- Zr₂VSe₄ in C2/m: DFT (r2SCAN) average net Bader charge per Zr atom 1.77 e, average net Bader charge per V atom 1.22 e, average net Bader charge per Se atom -1.19 e